r2SCAN predicts that Ba2Ga7Al (space group No. 115) has a Ba 5p PDOS per atom integrated over occupied states of 5.9, a normalized first moment of the occupied Ba 5p projected density of states about E_F of -13.73 eV, a Ga 4s PDOS per atom integrated over occupied states of 1.1, a normalized first moment of the occupied Ga 4s projected density of states about E_F of -6.47 eV, a Ga 4p PDOS per atom integrated over occupied states of 2.3 and a normalized first moment of the occupied Ga 4p projected density of states about E_F of -3.23 eV.